Calculated properties

rs-AlN with 4.17 cation% Ga and 4.17 cation% La (fully relaxed Al<sub>44</sub>Ga<sub>2</sub>La<sub>2</sub>N<sub>48</sub> supercell, one special quasi-random structure) was studied in GGA-PBEsol (remark: not checked against measurements), where its lattice constant a equals 4.132 Å.

an anatase TiO<sub>2</sub> supercell of 24 formula units with 2 Ti replaced by Ga and 1 O vacancy (lowest-energy configuration found, zero stress, space group Pm, axes of the ideal anatase cell with a ≤ b) was studied in DFT-LDA (remark: not checked against measurements), where its lattice constant a equals 3.715 Å, its lattice constant b equals 3.763 Å, its lattice constant c equals 9.582 Å, its volume per formula unit equals 33.49 Å³ and its largest deviation of a cell angle from 90° equals 0.3 degrees.

Within HSE06 hybrid DFT, ZrO<sub>2</sub>:(Mg,Mo) in the polar Pca2₁ phase, on 6.25% and 6.25% of cation sites respectively (fully relaxed Zr<sub>28</sub>Mg<sub>2</sub>Mo<sub>2</sub>O<sub>64</sub> supercell, one special quasi-random structure) (remark: not checked against measurements) is found to have a lattice constant a of 5.297 Å, a lattice constant b of 5.036 Å and a lattice constant c of 5.077 Å.

Within DFT-LDA, a rutile cell of 16 TiO<sub>2</sub> formula units in which 1 Er and 1 Ta occupy Ti sites (most stable configuration found, cell and ions fully relaxed, Cm symmetry, ideal rutile axes (a ≤ b)) (remark: not checked against measurements; the rutile cell can't hold a distortion that may lower it) is found to have a lattice constant a of 4.585 Å, a lattice constant b of 4.585 Å, a lattice constant c of 2.960 Å, a volume per formula unit of 31.12 Å³ and a largest deviation of a cell angle from 90° of 0.4 degrees.

zinc blende Zn0.67Mg0.33O with Si on 4.17% of the cation sites and compensating vacancies on 4.17% of the cation sites (stress-free, one quasi-random Zn28Mg16Si2O48 cell) was studied in r2SCAN meta-GGA (remark: not checked against measurements), where its lattice constant a equals 4.551 Å.

rock salt ZnO with Mn on 4.17% of the cation sites (stress-free, one quasi-random Zn46Mn2O48 cell) was studied in DFT-LDA (remark: not checked against measurements), where its lattice constant a equals 4.218 Å.

Within DFT-LDA, layered hexagonal phase of GaN with an indium cation fraction of 16.7%, constrained to stay flat (Ga<sub>40</sub>In<sub>8</sub>N<sub>48</sub> SQS supercell, one configuration, coherent with wurtzite (0001) at +2% biaxial strain) (remark: not checked against measurements) is found to have a lattice constant a of 3.275 Å and a lattice constant c of 4.922 Å.

Within GGA-PBEsol, the polar Pca2₁ phase of Hf<sub>0.5</sub>Zr<sub>0.5</sub>O<sub>2</sub> with 6.25 cat.% Y and H on 3.12% of anion sites (fully relaxed Hf<sub>15</sub>Zr<sub>15</sub>Y<sub>2</sub>O<sub>62</sub>H<sub>2</sub> supercell, one special quasi-random structure) (remark: not checked against measurements) is found to have a lattice constant a of 5.248 Å, a lattice constant b of 5.047 Å and a lattice constant c of 5.076 Å.